Simulation summary

Experimentally, the interface of Ge with AlAs has a valence band offset of 0.95 eV (in size, amorphous Ge deposited on AlAs(110), photoemission) and a conduction band offset of 0.55 eV (AlAs's edge is the higher, 300 K). r²SCAN+rVV10 with HSE06 band edges predicts that F-43m AlAs(110) on Fd-3m Ge(110) has a valence offset (film less substrate) of -1.29 eV and a conduction offset (film less substrate) of 0.0192 eV.
r²SCAN+rVV10 predicts that lithium bromide (110)/cubic gallium nitride (110) has a work of separation of 0.777 J/m², a shortest distance across of 1.96 Å and an interface dipole of -0.404 eV.